* α-quartz SiO2 (P3221), C on O's site next to interstitial K, net spin 2 μB at charge +1 and 1 μB at charge 0, in a metastable form at charge 0: HSE06 (remark: such values missed their lab check) full width at half maximum of the emission band at 0 K for hole capture at charge 0 0.62 eV
* CH₄ on alpha-Al₂O₃(1-102) bearing 4.1 singly coordinated OH and 4.1 bridging OH per nm², not dissociated, surface concentration 0.82E14 cm-2: r2SCAN+rVV10 surface deformation energy 0.00 eV, deformation energy of the adsorbate 0.00 eV, interaction energy (E_int) of the distorted fragments, adsorbate and surface -0.22 eV, non-local van der Waals contribution to the adsorption energy -0.12 eV, change in zero-point energy upon adsorption 0.04 eV, highest harmonic ν̃ of the adsorbate 3142 cm^-1